DFT results

formula & symmetry & method & remark & result & expt. \\
\hline
SrMgCu & P4/nmm & PBEsol & - & in-plane ρλ product 11.64 10⁻¹⁶ Ω m²; ρλ along the c-axis 21.10 10⁻¹⁶ Ω m²; νH 0.327; aggregate compressional wave velocity VP 3.573 km/s; transverse wave speed cT in a polycrystalline solid 1.812 km/s; elastic Debye temperature θD 205.7 K & - \\
α-PbF2 & No. 62 & r²SCAN & - & G_Hill 17.34 GPa; Hill-averaged Young's modulus 47.03 GPa; energy relative to the fluorite phase 2.120 meV/atom; νH 0.356; aggregate compressional wave velocity VP 3.014 km/s & PbF2 (fluorite, Fm-3m): Poisson's ratio = 0.334 (298 K, Hill average of single-crystal elastic constants, resonance), longitudinal speed of sound = 3.407 km/s (298 K, Hill average of single-crystal elastic constants, resonance); PbF2 (phase not stated): Young's modulus = 59.8 GPa; PbF2 (β, Fm-3m): shear modulus = 22.7 GPa \\
Cd4Zn2Se5Te & No. 156 & PET-OMat-S (machine-learned potential) & - & G_Hill 16.18 GPa; Hill-averaged Young's modulus 43.26 GPa; C11 63.60 GPa; C12 33.78 GPa; C13 30.87 GPa; C33 81.95 GPa & - \\
FeNi5 & P-62m & LDA (VWN) & - & net magnetic moment μ 0.9 μB/atom & - \\
Mg4ZnS3Se2 & Cm & r²SCAN & - & enthalpy of formation -1.4 eV atom⁻¹ & - \\
TaV3Pt4 & I4/mmm & AM05 & doubtful: it includes the strain energy of another functional's geometry & VPt–TaPt mixing energy (P4/mmm endmembers as reference) 7.703 meV/atom & - \\
Al5PBi2Sb2 & R3m & HSE06 & doubtful: it includes the strain energy of another functional's geometry & enthalpy of formation -0.2 eV atom⁻¹ & - \\
Mo6ZnSi & No. 200 & HSE03 & - & mean atomic volume 15 A^3/atom & - \\